We ran DFT-r2SCAN on an extra Co atom in hydrogenated amorphous silicon carbide (SiC:H) with 42% H (charge 0, mean over cells' lowest sites) (remark: not checked against measurements; the glass is a bond-switching model; the glass settled further in some cells) and found that its solution energy (against bulk Co) is 1.45 eV and its solution energy (against a free Co atom) is -3.17 eV.
We ran r²SCAN+rVV10 on Ru(C5H5)2 adsorbed on the clean Cu(111) surface (molecular adsorption, coverage 1.14 nm⁻²) and found that its shortest bond from adsorbate C to surface Cu is 2.77 Å.
We ran PBEsol on HSE06 geometries on the (O_{N}–Hᵢ) defect complex in Si₂N₂O in Cmc2₁ (charge -1, spin 1/2, about C1 symmetry, nucleus: Si with 1 O at 1.76 Å, 3 N at 1.77 to 1.82 Å and 1 Si at 2.48 Å, with the most spin) (remark: this charge is never the stable one) and found that its net spin on the atom (in its Voronoi cell) is 0.288 electrons.
We ran PBEsol + Landauer transport on N solute at the (10-11)[1-210] STGB in hcp Ru (interstitial site, solute coverage 7.6 atoms/nm²) (remark: the same calculation in r2SCAN missed its lab check on pure metals' clean boundaries) and found that its specific resistance added to the clean boundary's is 0.519 fΩ m², its specific resistance is 0.803 fΩ m², its mean electron reflection probability is 56.5 % and its Landauer conductance per area is 0.7040 ×10¹⁵ S/m².
We ran B2GP-PLYP-D3(BJ)//ωB97X-D3(BJ) on H⁺ fragment ion production via e⁻ + MoH(CO)₄ → Mo(CO)₄ + H⁺ + 2e⁻ in the gas phase (remark: not checked against measurements) and found that its thermochemical threshold energy at 0 K is 15.08 eV.
We ran r²SCAN+rVV10//rev-vdW-DF2 on the reaction SiI3OCH(CH2N(CH3)2)(CH3)* → SiI2OCH(CH2N(CH3)2)(CH3)* + I* on Si-terminated NiSi2(111) (remark: not checked against measurements) and found that its reaction energy (each species adsorbed separately) is -1.29 eV.
We ran r²SCAN+rVV10 on r²SCAN geometries on an extra Pb atom in porous organosilicate glass (SiCOH) with two methyl groups to three Si (charge 0, mean over cells' lowest sites) (remark: not checked against measurements; the glass is a bond-switching model) and found that its solution energy (against bulk Pb) is 2.26 eV and its solution energy (against a free Pb atom) is -0.84 eV.
When the aqueous cleavage of the Ga-O bond of Ga(OH)2(H2O)-OIn(OH)2(H2O) (a cluster model of an oxide of In, Ga, Zn or Sn, such as IGZO or ITO) by HF with H3O⁺ (3 further explicit waters, etchant at 1 mol/L, its parts already together, a path on which the metal first binds the new group) is calculated with r²SCAN-D4/SMD//B3LYP-D4 (remark: this method missed its lab check; the metal has fewer neighbors than in many solids, so may react far more easily than its film; the metal may hold too few waters; ωB97M-V's barriers on metals are below measured ones; forms with a further bridge, which can be much lower, were left out), the Gibbs energy barrier at 25 °C (largest rise from the reactants or any minimum reached first) is 51.1 kJ/mol and the log10 of the Eyring rate per bond in s⁻¹ (25 °C, 1 mol/L of preassociated etchant) is 3.8.
When an O atom (bonded to 2 Ga and 1 Zn at 1.87 to 1.99 Å) in low-density amorphous InGaZnO₄ (4.75 g/cm³) (sample 7, generated by quenching, no defect introduced) is calculated with DFT-r2SCAN (remark: such values missed their lab check; a learned potential made the glass), the quadrupole coupling C_Q of ¹⁷O is 4.76 MHz and the field-gradient asymmetry η is 0.15.
We ran r²SCAN-D4//ωB97X-D3(BJ) on dissociative electron ionisation of an isolated YH₂(NH₂) molecule into YH(NH₂)⁺, atomic hydrogen and 2 outgoing electrons (remark: not checked against measurements) and found that its thermochemical threshold energy at 0 K is 8.70 eV.
We ran RPBE on rescaled rev-vdW-DF2 geometries on As in place of one Si atom 5.4 Å below the Si-terminated C49-TiSi2(021) surface (axes a < c < b) (remark: the same calculation in rev-vdW-DF2 missed its lab check on pure metals; the real surface would probably be partly covered by its own adatoms) and found that its substitution energy (As taken from gaseous AsH3 minus 3/2 H2, Si returned to solid Si) is -0.02 eV.
We ran HSE06 on r²SCAN geometries on an O atom (bonded to 2 In and 1 Ga at 1.86 to 2.13 Å) in amorphous In-Ga-Zn-O (In:Ga:Zn = 2:1:1) (sample 5, generated by quenching, no defect introduced) (remark: such values missed their lab check; a learned potential made the glass) and found that its quadrupole coupling C_Q of ¹⁷O is 5.45 MHz.